formula; space group; expt.; functional; K0 [GPa]
Rb3BiO3; P213; -; r2SCAN meta-GGA; 19
hexagonal-diamond Ge; P63/mmc; Ge (phase not stated): bulk modulus 77 GPa (powder, from equation-of-state fit, energy-dispersive X-ray diffraction); r2SCAN meta-GGA; 71
Li(NH3)B3H8; Cc; -; r2SCAN+rVV10; 10
MoFeB2; Amm2; -; r2SCAN meta-GGA; 271